Calculated properties

| formula | symmetry | functional | N(EF) [per eV per atom] |
|---|---|---|---|
| Sr₂ZnSi | Amm2, no. 38 | r²SCAN | 0.37 |
| Zr₂GaSn | P2₁/m, no. 11 | r²SCAN | 0.42 |
| TaNb₂Ir₃ | P4/mmm, no. 123 | r²SCAN | 0.73 |
| Cr₂Ni₅Rh₅ | C2/m, no. 12 | r²SCAN | 1.00 |
| La₃IrSe₂ | Fddd, no. 70 | r²SCAN+rVV10 | 0.58 |
| Ba₃Lu₂O₇ | I4/mmm, no. 139 | r²SCAN | 0.33 |
| YMo₂Ga₂ | I4/mmm, no. 139 | r²SCAN | 0.28 |
| Ni₅CuZn₄ | P4/mmm, no. 123 | r²SCAN | 0.44 |